First-principles data

HSE06 run on near-interface Al_Zn in an a-Al2O3/a-InGaZn4O7 stack, 2.3 Å into the amorphous InGaZn4O7 from interface 1 (remark: one site in one model; shallow levels aren't counted) finished: stable charge across the gap of amorphous InGaZn4O7 = 1 e
HISS run on an O vacancy with added H and F near the interface of amorphous HfO2 on amorphous InGaZn4O7, 0.2 Å into the amorphous HfO2 from interface 1 (remark: one site in one model; shallow levels aren't counted; includes a wider rearrangement of the stack) finished: stable charge across the gap of amorphous InGaZn4O7 = 2 e